Calculated properties

Crystal; System; Theory; Remark; Overall permeation barrier along the optimal minimum-energy path (MEP) through the glass, referenced to the isolated gas species [eV]; Diffusion activation energy E_D (maximum along the most favourable pathway through the glass, measured from the most stable site) [eV]
amorphous SiO2 of low density; one He atom, at one cell's bottleneck, centred 3.31 Å from the nearest atom of the undisturbed glass, closest contact He to O 3.30 Å; r²SCAN on r²SCAN+rVV10 geometries; "not checked against measurements; the glass is a bond-switching model; the top is approximate, as no saddle converged"; 0.00; 0.00